Computed values

compound  space group  measured  method  bulk modulus B0 [GPa]
CSnTi2 MAX phase  -  bulk modulus = 152 GPa (MAX phase)  r2SCAN+rVV10  151
cubic CoPt3  Pm-3m  -  r2SCANh  240